formula & system & theory & remark & log10(reaction probability per collision from the gas) at 300 °C, site blocking by the layer ignored \\
\hline
HCOOH* → COOH* + H* on Ir(111) precovered with 1.9 hfac nm⁻² & 1.61 nm² cell, hfac: hexafluoroacetylacetonate & harmonic transition-state theory on r2SCAN+rVV10//rev-vdW-DF2 & the same calculation in rev-vdW-DF2 missed its lab check on clean surfaces' barriers; any barrier to entering the layer is left out & -1.2 \\